Compound  Space group  Functional  Remark  Energetic preference for ferromagnetism over the lowest-lying alternative ordering [meV per magnetic atom]
Mo3N4  Pbcn  DFT (r2SCAN)  -  -98
Cr2FeP3  P21/c  DFT (r2SCAN)  -  10
Co4Rh4IrBe3  P4/mmm  DFT (r2SCAN)  -  -7
NiFe2SiO6  P-1  r2SCAN+U  -  -126
Co2Pd3Zn4  I4/mmm  DFT (r2SCAN)  the magnetic order is undecided  0.0
Fe2Mn2Cd3Li5Rb7Se14  No. 5  r2SCAN+rVV10  -  -297
CoOF  Pmn21  DFT (r2SCAN)  -  -188
MnCo3O4  No. 31  r2SCAN+U  the magnetic order is undecided  -124
FeCsO2  No. 62  r2SCAN+U  -  -360
FeS  P2/c  DFT (r2SCAN)  -  -153
CoNb2C2  No. 139  DFT (r2SCAN)  the magnetic order is undecided  -2
CrP2N5  No. 2  r2SCAN+rVV10  -  -43
MnZr3N5  P2/m  DFT (r2SCAN)  -  -19
molybdenum(IV) fluoride (MoF4)  No. 176  r2SCAN+U+rVV10  -  -38.4
Tc3VTi6O20  No. 109  r2SCAN+U  -  -47
iron monoaluminide (FeAl)  No. 11  DFT (r2SCAN)  -  -19.2
Mo3AlO6  No. 148  DFT (r2SCAN)  the magnetic order is undecided  -4
CrSBr  P-3m1  r2SCAN+rVV10  the magnetic order is undecided  0.0
Sr2AlRuO6  Fm-3m  DFT (r2SCAN)  -  -82.1